DFT results

* CsLiPuBr5 [C2/c]: r2SCAN+rVV10 mh* (∥ c) 15 mₑ
* C19H14NOPS [P-1, No. 2]: r2SCAN+rVV10 mh* (∥ a) 9.4 mₑ, hole effective mass mh* at 14° from [010] 21 mₑ
* Ba2CaCrN4 [Pmmn, No. 59]: DFT (r2SCAN) hole effective mass along the b axis 0.59 mₑ, mh* (∥ c) 3.6 mₑ, mh* (∥ a) 6.8 mₑ
* C16H14Ag4I5N [Pc, No. 7]: r2SCAN+rVV10 hole effective mass along the b axis 0.88 mₑ, mh* (∥ c) 24 mₑ
* Na5ReN4 [Pmmn, No. 59]: DFT (r2SCAN) mh* (∥ c) 2.6 mₑ, mh* (∥ a) 2.7 mₑ, hole effective mass along the b axis 4.6 mₑ
* Ra3Si6O9N4 [P3, No. 143]: DFT (r2SCAN) hole effective mass in the ab plane 5.2 mₑ, mh* (∥ c) 10 mₑ
* Rb2ReBr4F2 [C2/m, No. 12]: r2SCAN+rVV10 effective hole mass along a direction 12° from the a axis 3.1 mₑ, hole effective mass along the b axis 7.1 mₑ, hole effective mass at 12° from the normal to the ab plane 9.9 mₑ
* K3B5O8(OH)2 [Fdd2, No. 43]: DFT (r2SCAN) mh* (∥ c) 4.8 mₑ, mh* (∥ a) 21 mₑ